When interstitial H at the full screw dislocation core in Si (silicon) (Fd-3m, cubic) (Burgers vector 1/2⟨110⟩, line along ⟨110⟩, core structure: glide set, reconstructed with a double period, one defect per 15.4 Å of line) is calculated with dielectric-dependent r2SCAN hybrid on r2SCAN geometries (remark: the same calculation in r2SCAN missed its lab check), the binding energy to the dislocation in charge state +1 (positive = attractive) is 0.81 eV.
When Ti_Si at the Si core of the basal-plane 90° Shockley partial dislocation in SiC (silicon carbide) (P63mc, hexagonal) (4H polytype, Burgers vector 1/3⟨1-100⟩, line along ⟨11-20⟩, glide plane (0001), core structure: glide set, with the single-period reconstruction, one defect per 12.3 Å of line) is calculated with HSE06 on r2SCAN geometries (remark: the same calculation in r2SCAN missed its lab check in Si), the defect–dislocation binding energy at EF = EV + 0.76 eV, positive for attraction is 1.35 eV and the defect–dislocation binding energy at EF = EV + 2.61 eV, positive for attraction is 0.71 eV.